DFT results

At the rev-vdW-DF2 level, the reaction Al(C2H5)* → Al* + C2H5* on Al/Rh-terminated RhAl(110) shows a d(Al–C) at the transition state for the bond being cleaved of 2.69 Å, an imaginary frequency of the transition state (magnitude, rigid slab) of 156 cm⁻¹, a q_Bader(ads) at the TS of 0.39 e and a ZPE difference between transition state and initial state of -0.07 eV.
At the rev-vdW-DF2 level, the reaction Al(CH3CH(CH2)CH3)(Me-amd)* → Al(Me-amd)* + CH3CH(CH2)CH3* on Al-terminated θ-CuAl2(001) (Me-amd: N,N'-dimethylacetamidinate) shows a d(Al–C) at the transition state for the bond being cleaved of 2.49 Å, an imaginary frequency of the transition state (magnitude, rigid slab) of 47 cm⁻¹, a q_Bader(ads) at the TS of -1.70 e and a ZPE difference between transition state and initial state of -0.03 eV.
According to rev-vdW-DF2, AlH(CH3)Cl* → AlHCl* + CH3* on Al-terminated Al3Ta(110) has a d(Al–C) at the transition state for the bond being cleaved of 2.67 Å, an imaginary frequency of the transition state (magnitude, rigid slab) of 57 cm⁻¹, a q_Bader(ads) at the TS of -0.98 e and a ZPE difference between transition state and initial state of -0.03 eV.
According to rev-vdW-DF2, Cp ligand loss from Al(CH3CH(CH2)CH3)(Cp)* to give Al(CH3CH(CH2)CH3)* and adsorbed Cp on Al/Sc-terminated Al3Sc(111) has a d(Al–C) at the transition state for the bond being cleaved of 2.35 Å, an imaginary frequency of the transition state (magnitude, rigid slab) of 23 cm⁻¹ and a ZPE difference between transition state and initial state of 0.00 eV.
At the rev-vdW-DF2 level, the reaction Al(CH3CH(CH2)CH3)2(EtCp)* → Al(CH3CH(CH2)CH3)(EtCp)* + CH3CH(CH2)CH3* on Al/Co-terminated CoAl(110) (remark: the program warned about an electronic state) shows a d(Al–C) at the transition state for the bond being cleaved of 2.44 Å, an imaginary frequency of the transition state (magnitude, rigid slab) of 141 cm⁻¹, a q_Bader(ads) at the TS of -0.78 e and a ZPE difference between transition state and initial state of 0.01 eV.
According to rev-vdW-DF2, the reaction Al(CH3CH(CH2)CH3)(dmap)* → Al(dmap)* + CH3CH(CH2)CH3* on Al/Ni-terminated NiAl(110) (dmap: 1-dimethylamino-2-propoxide) has a d(Al–C) at the transition state for the bond being cleaved of 2.70 Å, an imaginary frequency of the transition state (magnitude, rigid slab) of 91 cm⁻¹, a q_Bader(ads) at the TS of 0.13 e and a ZPE difference between transition state and initial state of -0.04 eV.
At the rev-vdW-DF2 level, the AlH(CH3)Br* → AlHBr* + CH3* step on the Al-terminated (110) facet of γ-TiAl shows a d(Al–C) at the transition state for the bond being cleaved of 2.71 Å, an imaginary frequency of the transition state (magnitude, rigid slab) of 64 cm⁻¹, a q_Bader(ads) at the TS of -1.45 e and a ZPE difference between transition state and initial state of -0.01 eV.
At the rev-vdW-DF2 level, Al(Me-amd)(CH3)2* → Al(Me-amd)(CH3)* + CH3* on the Al/Ir-terminated IrAl(110) surface (Me-amd: N,N'-dimethylacetamidinate) (remark: the barrier may be too low, as DFT didn't follow the whole path) shows a d(Al–C) at the transition state for the bond being cleaved of 2.96 Å, an imaginary frequency of the transition state (magnitude, rigid slab) of 19 cm⁻¹, a q_Bader(ads) at the TS of 0.00 e and a ZPE difference between transition state and initial state of -0.05 eV.
According to rev-vdW-DF2, the reaction AlH(CH3)2Cl* + RuCl3* → Ru(CH3)Cl3* + AlH(CH3)Cl* on Al-terminated RuAl(100) (remark: the barrier may be too low, as DFT didn't follow the whole path) has a d(Al–C) at the transition state for the bond being cleaved of 3.03 Å, a length of the forming C-Ru bond in the transition state of 2.13 Å, an imaginary frequency of the transition state (magnitude, rigid slab) of 90 cm⁻¹, a q_Bader(ads) at the TS of -2.49 e and a ZPE difference between transition state and initial state of 0.06 eV.
At the rev-vdW-DF2 level, the reaction Al(C2H5)2(Cp)* → Al(C2H5)2* + (Cp)* on Al-terminated Al3Ti(110) (remark: the barrier may be far too high, as the path may not begin at the reactant's lowest pose; DFT didn't follow the whole path) shows a d(Al–C) at the transition state for the bond being cleaved of 2.15 Å, an imaginary frequency of the transition state (magnitude, rigid slab) of 72 cm⁻¹, a q_Bader(ads) at the TS of -0.21 e and a ZPE difference between transition state and initial state of -0.03 eV.
At the rev-vdW-DF2 level, the surface reaction Al(CH3)3F(ads) + MoF4(ads) → Al(CH3)2F(ads) + Mo(CH3)F4(ads) on Mo(110) shows a d(Al–C) at the transition state for the bond being cleaved of 2.51 Å, a length of the forming C-Mo bond in the transition state of 2.52 Å, an imaginary frequency of the transition state (magnitude, rigid slab) of 260 cm⁻¹, a q_Bader(ads) at the TS of -2.07 e and a ZPE difference between transition state and initial state of -0.01 eV.
According to rev-vdW-DF2, the reaction Al(acac)(CH3)* → Al(acac)* + CH3* on Ru(0001) (acac: acetylacetonate) has a d(Al–C) at the transition state for the bond being cleaved of 2.64 Å, an imaginary frequency of the transition state (magnitude, rigid slab) of 187 cm⁻¹, a q_Bader(ads) at the TS of 0.21 e and a ZPE difference between transition state and initial state of -0.03 eV.